formula; system; theory; remark; initial-state O 1s core-level binding energy shift relative to the O average in the defect-free film [eV]; O 1s binding energy shift in the initial-state approximation, relative to the same atom without the defect [eV]
InGaZnO4 (amorphous, low density, 5.53 g/cm³); "O atom (bonded to 1 In and 2 Ga; 3.01 Å from the defect) at an O vacancy (charge +2; the missing O was bonded to 1 In, 1 Ga and 1 Zn; nearest metals Ga at 2.0 Å, Zn at 2.1 Å, In at 2.3 Å, Ga at 2.6 Å and Ga at 3.3 Å)"; r2SCAN; "not checked against measurements; a learned potential made the glass; includes a lasting rearrangement of the glass; without the cell's charged background, about 0.2 eV higher per unit of positive charge; with the core hole its sign may differ"; 1.04; 0.18